First-principles data

Si (space group Fd-3m), Mn on Si's site at the perfect 60° dislocation, Burgers vector 1/2⟨110⟩, line along ⟨110⟩, glide plane (111), core structure: glide set, with a 5/7 ring and its core atoms paired along the line, one defect per 15.4 Å of line
functional: r2SCAN
distance between Mn and its closest neighboring atom at the core, charge 0: 2.37 Å
net atomic charge of Mn at the dislocation core from Löwdin population analysis, charge state 0: 0.83 e
Hirshfeld magnetic moment of Mn at the dislocation core in charge state 0: 3.39 Bohr magnetons
distance from the dislocation core center to the most stable site, q = 0: 2.5 Å
excess Voronoi volume of its most stable site in the clean dislocation core, for charge state 0: -0.3 %